Relaxed structures from a DFT study of SiH2I adsorbed on Si-terminated PtSi(011) (axes b < a < c) precovered with 4.4 PF3 per nm²

They can include metastable forms and reference structures, such as a clean host or a free molecule. Learned potentials proposed many of the starting structures, and made any amorphous part.

A slab (F21H2IP7Pt48Si49), relaxed in rev-vdW-DF2 with the first 48 atoms held:
128
Lattice="13.2958 0 0 -5.9615 11.8844 0 0 0 25" pbc="T T F"
Si 6.135 1.099 6
Si 12.101 1.52 6
Si 1.321 4.07 6
Si 7.286 4.491 6
Si -3.494 7.041 6
Si 2.472 7.462 6
Si 4.988 10.012 6
Si -2.342 10.433 6
Pt 3.877 0.831 6.859
Pt 8.06 2.352 6.859
Pt -0.938 3.802 6.859
Pt 3.245 5.323 6.859
Pt 7.544 6.773 6.859
Pt -1.569 8.294 6.859
Pt 2.729 9.744 6.859
Pt 6.912 11.265 6.859
Pt 10.164 0.376 7.21
Pt 1.167 1.826 7.21
Pt 5.35 3.347 7.21
Pt 9.648 4.797 7.21
Pt 0.535 6.318 7.21
Pt 4.834 7.768 7.21
Pt -4.279 9.289 7.21
Pt 0.019 10.739 7.21
Si 7.906 0.108 8.069
Si 10.422 2.658 8.069
Si 3.091 3.079 8.069
Si 5.607 5.629 8.069
Si -1.723 6.051 8.069
Si 0.793 8.601 8.069
Si 6.758 9.022 8.069
Si -4.021 11.572 8.069
Si 4.608 0.151 9.099
Si 7.124 2.701 9.099
Si -0.206 3.122 9.099
Si 2.31 5.672 9.099
Si 8.275 6.093 9.099
Si -2.505 8.643 9.099
Si 3.461 9.065 9.099
Si 5.977 11.615 9.099
Pt 0.567 0.984 9.958
Pt 4.866 2.433 9.958
Pt 9.049 3.955 9.958
Pt 0.051 5.405 9.958
Pt 4.234 6.926 9.958
Pt 8.533 8.376 9.958
Pt -0.58 9.897 9.958
Pt 3.719 11.347 9.958
Pt 11.15 1.946 10.242
Pt 2.14 3.458 10.245
Pt 6.361 4.921 10.222
Pt 6.934 0.483 10.25
Pt 1.505 7.892 10.278
Pt 5.837 9.39 10.289
Pt -3.281 10.864 10.257
Pt -2.673 6.447 10.361
Si 2.877 1.286 11.031
Si -1.951 4.27 11.036
Si 1.749 10.203 11.006
Si 4.148 4.595 11.08
Si 6.617 7.22 11.091
Si 8.885 1.63 11.229
Si -0.741 7.62 11.311
Si 7.785 10.557 11.252
Si 0.756 4.631 12.238
Si -0.417 1.182 12.296
Si 5.628 1.597 12.263
Si 8.141 4.199 12.291
Si 3.308 7.054 12.277
Si -1.511 10.011 12.296
Si 4.514 10.516 12.253
Si 9.545 7.293 12.436
Pt 1.564 2.427 12.892
Pt 0.491 11.261 12.887
Pt 3.678 0.323 13.033
Pt 10.524 0.938 12.982
Pt 5.806 3.873 12.991
Pt 5.329 8.326 12.982
Pt 2.572 9.215 13
Pt -3.864 9.744 12.961
Pt -1.213 3.433 13.13
Pt 0.892 6.898 13.072
Pt 3.107 4.813 13.186
Pt 7.385 6.302 13.196
Pt 6.837 10.915 13.622
Pt 7.845 1.824 13.655
Si 9.8 3.366 13.751
Pt -1.653 8.07 13.91
Si 7.585 8.548 13.981
Si 3.704 2.563 14.119
Si -0.956 5.653 14.09
Si 5.088 6.043 14.091
Si 2.676 11.416 14.131
Si 1.612 0.343 14.231
Si 0.528 9.227 14.267
Pt 9.943 5.732 14.488
P 6.228 11.412 15.746
P 7.072 2.012 15.755
P -2.22 8.883 15.916
F 11.876 1.024 16.096
F 1.655 4.818 16.053
P 0.267 5.521 16.07
P 2.49 1.715 16.157
F 6.221 3.253 16.192
P 1.752 10.243 16.185
F -1.862 10.379 16.197
F 6.09 0.899 16.287
Si 4.719 6.279 16.403
F -3.725 8.917 16.378
F 4.959 10.754 16.379
F 2.787 9.073 16.466
P 9.626 5.136 16.591
F 1.058 2.221 16.674
F 0.658 6.878 16.731
H 3.409 6.882 16.745
F 8.105 2.034 16.932
F 7.256 11.12 16.902
F 3.279 2.765 17.118
F 10.323 3.825 17.118
F 8.173 4.84 17.112
H 4.879 4.999 17.139
F 2.759 0.509 17.164
F -1.63 8.237 17.218
F 2.4 11.301 17.224
F -0.381 4.808 17.301
I 6.462 7.811 17.294
F 0.647 9.839 17.292
F 10.072 6.105 17.751

A slab (F21H2IP7Pt48Si49), relaxed in rev-vdW-DF2 with the first 48 atoms held:
128
Lattice="13.2958 0 0 -5.9615 11.8844 0 0 0 25" pbc="T T F"
Si 6.135 1.099 6
Si 12.101 1.52 6
Si 1.321 4.07 6
Si 7.286 4.491 6
Si -3.494 7.041 6
Si 2.472 7.462 6
Si 4.988 10.012 6
Si -2.342 10.433 6
Pt 3.877 0.831 6.859
Pt 8.06 2.352 6.859
Pt -0.938 3.802 6.859
Pt 3.245 5.323 6.859
Pt 7.544 6.773 6.859
Pt -1.569 8.294 6.859
Pt 2.729 9.744 6.859
Pt 6.912 11.265 6.859
Pt 10.164 0.376 7.21
Pt 1.167 1.826 7.21
Pt 5.35 3.347 7.21
Pt 9.648 4.797 7.21
Pt 0.535 6.318 7.21
Pt 4.834 7.768 7.21
Pt -4.279 9.289 7.21
Pt 0.019 10.739 7.21
Si 7.906 0.108 8.069
Si 10.422 2.658 8.069
Si 3.091 3.079 8.069
Si 5.607 5.629 8.069
Si -1.723 6.051 8.069
Si 0.793 8.601 8.069
Si 6.758 9.022 8.069
Si -4.021 11.572 8.069
Si 4.608 0.151 9.099
Si 7.124 2.701 9.099
Si -0.206 3.122 9.099
Si 2.31 5.672 9.099
Si 8.275 6.093 9.099
Si -2.505 8.643 9.099
Si 3.461 9.065 9.099
Si 5.977 11.615 9.099
Pt 0.567 0.984 9.958
Pt 4.866 2.433 9.958
Pt 9.049 3.955 9.958
Pt 0.051 5.405 9.958
Pt 4.234 6.926 9.958
Pt 8.533 8.376 9.958
Pt -0.58 9.897 9.958
Pt 3.719 11.347 9.958
Pt -2.676 6.442 10.236
Pt 1.546 7.884 10.241
Pt 6.969 0.483 10.291
Pt 11.155 1.963 10.259
Pt 2.147 3.48 10.288
Pt 6.329 4.925 10.281
Pt 5.815 9.403 10.305
Pt -3.302 10.877 10.274
Si 2.893 1.306 11.034
Si -1.933 4.268 11.038
Si 6.528 7.241 11.082
Si -0.677 7.564 11.101
Si 1.765 10.192 11.069
Si 8.912 1.675 11.235
Si 4.096 4.625 11.279
Si 7.775 10.555 11.273
Si 9.199 7.624 12.243
Si -1.574 10.055 12.238
Si -0.366 1.159 12.282
Si 5.618 1.622 12.26
Si 8.014 4.131 12.295
Si 0.773 4.581 12.258
Si 3.294 7.105 12.308
Si 4.52 10.504 12.252
Pt 9.997 5.407 12.84
Pt 1.645 2.417 12.937
Pt 3.707 0.327 13.034
Pt 10.559 0.923 12.98
Pt 0.955 6.84 13.01
Pt 0.494 11.309 12.975
Pt -1.162 3.324 13.062
Pt 5.692 3.882 13.089
Pt 7.276 6.32 13.128
Pt 5.288 8.339 13.059
Pt -3.903 9.871 13.107
Pt -1.761 7.803 13.221
Pt 2.535 9.273 13.165
Pt 7.948 1.958 13.585
Pt 3.102 4.941 13.64
Pt 6.806 10.916 13.613
Si 0.233 9.034 13.909
Si 2.795 11.501 14.043
Si 1.623 0.307 14.246
Si 3.767 2.531 14.192
Si 10.03 3.32 14.211
Si -1.231 5.552 14.156
Si 7.61 8.535 14.215
Si 5.172 6.167 14.315
P 2.252 5.311 15.707
P 6.191 11.381 15.748
P 7.388 1.979 15.785
P 10.801 4.718 16.129
F 0.832 4.78 16.108
P -0.026 9.435 16.147
F 12.213 0.997 16.198
P 2.66 1.369 16.228
F 2.102 6.794 16.209
F 6.282 0.979 16.281
F 4.767 11.032 16.311
F 6.867 3.279 16.483
Si 5.768 6.338 16.621
H 7.224 6.648 16.63
F -1.196 10.367 16.567
F 8.517 1.6 16.814
F 9.33 4.806 16.781
F 1.48 2.227 16.859
F 3.036 4.741 16.946
F 1.166 10.094 16.906
F 7.056 10.757 16.904
F 11.468 3.6 17.036
F -1.99 5.956 17.044
F -0.295 8.192 17.036
F -3.691 8.635 16.989
F 2.516 0.028 17.12
F 3.809 1.92 17.226
H 5.502 5.068 17.345
I 4.703 8.102 17.991
P -4.013 8.851 18.542
F 9.032 7.325 18.915
F -2.5 8.946 19.043

A slab (F21P7Pt48Si48), relaxed in rev-vdW-DF2 with the first 48 atoms held:
124
Lattice="13.2958 0 0 -5.9615 11.8844 0 0 0 25" pbc="T T F"
Si 6.135 1.099 6
Si 12.101 1.52 6
Si 1.321 4.07 6
Si 7.286 4.491 6
Si -3.494 7.041 6
Si 2.472 7.462 6
Si 4.988 10.012 6
Si -2.342 10.433 6
Pt 3.877 0.831 6.859
Pt 8.06 2.352 6.859
Pt -0.938 3.802 6.859
Pt 3.245 5.323 6.859
Pt 7.544 6.773 6.859
Pt -1.569 8.294 6.859
Pt 2.729 9.744 6.859
Pt 6.912 11.265 6.859
Pt 10.164 0.376 7.21
Pt 1.167 1.826 7.21
Pt 5.35 3.347 7.21
Pt 9.648 4.797 7.21
Pt 0.535 6.318 7.21
Pt 4.834 7.768 7.21
Pt -4.279 9.289 7.21
Pt 0.019 10.739 7.21
Si 7.906 0.108 8.069
Si 10.422 2.658 8.069
Si 3.091 3.079 8.069
Si 5.607 5.629 8.069
Si -1.723 6.051 8.069
Si 0.793 8.601 8.069
Si 6.758 9.022 8.069
Si -4.021 11.572 8.069
Si 4.608 0.151 9.099
Si 7.124 2.701 9.099
Si -0.206 3.122 9.099
Si 2.31 5.672 9.099
Si 8.275 6.093 9.099
Si -2.505 8.643 9.099
Si 3.461 9.065 9.099
Si 5.977 11.615 9.099
Pt 0.567 0.984 9.958
Pt 4.866 2.433 9.958
Pt 9.049 3.955 9.958
Pt 0.051 5.405 9.958
Pt 4.234 6.926 9.958
Pt 8.533 8.376 9.958
Pt -0.58 9.897 9.958
Pt 3.719 11.347 9.958
Pt 11.147 1.946 10.235
Pt 2.136 3.462 10.238
Pt 6.357 4.92 10.227
Pt -3.271 10.87 10.243
Pt 6.941 0.484 10.253
Pt 1.506 7.894 10.284
Pt 5.836 9.395 10.28
Pt -2.662 6.444 10.358
Si 2.878 1.291 11.021
Si -1.955 4.261 11.037
Si 1.747 10.208 11.01
Si 4.149 4.59 11.11
Si 6.592 7.224 11.087
Si 8.893 1.631 11.242
Si 7.787 10.56 11.239
Si -0.738 7.62 11.322
Si 0.765 4.626 12.249
Si -0.407 1.146 12.315
Si 5.628 1.587 12.258
Si 8.156 4.194 12.315
Si 3.304 7.059 12.263
Si -1.485 10.029 12.293
Si 4.526 10.514 12.259
Si 9.546 7.285 12.406
Pt 1.57 2.415 12.879
Pt -3.853 9.726 12.911
Pt 0.515 11.286 12.912
Pt 3.665 0.321 13.021
Pt 10.539 0.923 12.99
Pt 5.785 3.851 12.998
Pt 5.336 8.327 12.985
Pt 2.578 9.209 12.989
Pt -1.195 3.406 13.106
Pt 0.869 6.888 13.077
Pt 3.106 4.83 13.214
Pt 7.321 6.279 13.169
Pt 7.885 1.88 13.63
Pt 6.86 10.858 13.618
Si 9.855 3.471 13.813
Pt -1.632 8.135 13.923
Si -1.063 5.66 14.044
Si 7.668 8.492 13.998
Si 3.697 2.552 14.13
Si 5.032 6.069 14.132
Si 2.699 11.434 14.112
Si 1.59 0.325 14.217
Si 0.564 9.235 14.292
Pt 9.851 5.875 14.496
P 7.172 2.133 15.752
P 6.244 10.99 15.795
P -2.165 9.038 15.902
F -1.836 10.56 16.044
P 2.413 1.711 16.149
F 1.462 4.765 16.067
P 0.033 5.372 16.058
F 5.965 1.253 16.247
P 1.863 10.221 16.177
F 11.532 0.408 16.348
F 6.676 3.533 16.266
F 5.244 9.915 16.335
F -3.656 9.068 16.406
F 2.574 8.839 16.53
F 0.93 2.111 16.631
P 9.339 5.625 16.646
F 8.179 1.816 16.908
F 0.292 6.66 16.894
F 7.368 10.827 16.879
F 3.098 2.83 17.104
F -0.681 4.483 17.126
F 2.736 0.538 17.173
F 7.911 6.05 17.153
F -1.51 8.536 17.233
F 2.837 11.074 17.154
F 9.417 4.199 17.315
F 0.688 10.274 17.268
F -3.104 6.396 17.732
